Calculated properties

r²SCAN predicts that monoclinic Gd2Si2O7 [C2/m] has a maximum magnetic moment on an individual atom of 6.86 μB, a saturation magnetization of 0.00 T and a magnetic energy difference ΔE = E_other − EFM (lowest-energy other order) of -3 meV per magnetic atom.
r²SCAN gives Mg4Ni6Ge2O12(AsO4) [Cm] a maximum magnetic moment on an individual atom of 1.57 μB, a saturation magnetization of 0.12 T and a magnetic energy difference ΔE = E_other − EFM (lowest-energy other order) of -104 meV per magnetic atom.
r²SCAN+U gives h-MnScO3 a maximum magnetic moment on an individual atom of 3.24 μB, a saturation magnetization of 0.28 T and a magnetic energy difference ΔE = E_other − EFM (lowest-energy other order) of -61 meV per magnetic atom. In experiments on it, the ordered moment is 4 μB (hexagonal YMnO3 type, for Mn, approximate, neutron diffraction).
r²SCAN gives hexagonal Fe3GePo2 [P6_3/mmc] (remark: the magnetic order is undecided) a maximum magnetic moment on an individual atom of 2.80 μB, a saturation magnetization of 0.66 T, an absolute spin polarisation at the Fermi level of 2 % and a magnetic energy difference ΔE = E_other − EFM (lowest-energy other order) of 2 meV per magnetic atom.